Calculated properties

Formula, Space group, System, Theory, Result, measured
ScInGa2O6, R3, uniaxial strain ε = -3.6% along [1-100], PBEsol, "ΔE vs. the undeformed cell 10.38 meV per atom; uniaxial stress (+ tensile, − compressive) -8.308 GPa", -
NaInO2, R-3m, (0001)-plane biaxial strain: +0.8%, PBE, out-of-plane strain ε_⊥ for the (0001) orientation -0.452 %, -
CaFCl, P4/nmm, on the lattice of SrFCl, PBEsol, lowest optical phonon frequency at Γ (imaginary shown as negative) 74.18 cm^-1, -
Y2ScInN4, C2/m, +2% biaxial strain in the (100) plane, PBE, cell volume per atom 13.9 Å³/atom, -
D022 TaAl3, I4/mmm, -, MS2, calculated band gap 0.00 eV, "band gap 0 eV (metallic, no gap)"
TaWS2Se2, P3m1, +3% biaxial strain in the (0001) plane, PBE+D3(BJ), cell parameter a 3.387 Å; unit-cell parameter c 12.24 Å; density 8.012 g/cm3; mean nearest-neighbour distance 2.502 Å; d_min(S–first shell) 2.449 Å; longest S–X distance (X = first-shell neighbor) 2.473 Å, -
SrSnS3, Amm2, -, PBE, longest Sn–X distance (X = first-shell neighbor) 2.648 Å, -
SnGeSiS6, Cc, (001)-plane biaxial strain: -1%, PBE, effective mass of electrons 0.56 m_0, -